First-principles data

amorphous InGaZnO4 of low density (5.53 g/cm³), Ga atom (neighbours O at 1.84, 1.86, 1.88 and 1.88 Å; nearest metal In at 3.06 Å; 2.42 Å from the defect) at an O vacancy holding two H (charge +1; as two H on metals; the missing O was bonded to 2 In, 1 Ga and 1 Zn; nearest metals Ga at 1.7 Å, Zn at 2.0 Å, In at 2.6 Å, In at 2.9 Å and Ga at 3.1 Å) by LAK on r²SCAN geometries (remark: a learned potential made the glass; the structure isn't a minimum in HSE06; this form is never the stable one in HSE06) → site-projected s spin magnetisation (PAW sphere) -0.004 electrons, p-electron spin moment of the atom within its PAW sphere -0.006 electrons, d-orbital spin population in the atom's PAW sphere 0.000 electrons